When RuRhAl2 in Fm-3m, #225 is calculated with LAK (remark: doubtful), the density of states within about 0.4 eV of the Fermi level is 0.340 states/eV per atom.
We ran r²SCAN+SOC on a neutral O interstitial (O_i) in Zr4O in R-3, #148 (30-atom cell) and found that its density of states within about 0.4 eV of the Fermi level is 0.558 states/eV per atom.
We ran MS-PBEl on Ti2WC2 in R3m, #160 and found that its density of states within about 0.4 eV of the Fermi level is 0.294 states/eV per atom.
We ran WC on In incorporated on the Mg sublattice (In_Mg) in antiperovskite MgCo3C in Pm-3m, #221 (25% In) and found that its density of states within about 0.4 eV of the Fermi level is 0.914 states/eV per atom, its spin polarisation near the Fermi level is -19.40 %, its net spin moment of the cell is 3.281 μB and its largest spin moment on one atom is 0.310 μB.
We ran r²SCAN+SOC on Ni3Ti-type TiPd3 and found that its density of states within about 0.4 eV of the Fermi level is 0.441 states/eV per atom.
We ran WC on WNiGe in Pnma, #62 and found that its density of states within about 0.4 eV of the Fermi level is 0.482 states/eV per atom.
When a neutral Se interstitial in TiSn2PtSe8 in P1 (24-atom cell) is calculated with rVV10, the density of states within about 0.4 eV of the Fermi level is 0.311 states/eV per atom.
When a neutral Zr monovacancy (V_Zr) (site 2 of 2) in Zr2Ti2NbN5 in R3m, #160 (40-atom cell) is calculated with r²SCAN+SOC (remark: doubtful: the cells may differ in a second way, such as a distortion that only some of them made, so their differences needn't come from the stated change), the density of states within about 0.4 eV of the Fermi level is 0.345 states/eV per atom.